aqueous [Ga(C₂H₈N₂)₃]³⁺ ion, octahedral, singlet, ligand bound by 6 amine N; ligand, in any protonation state: ethylenediamine by ωB97M-V/SMD//B3LYP-D4 with no outer waters → Ga–N(amine) Wiberg bond index 0.43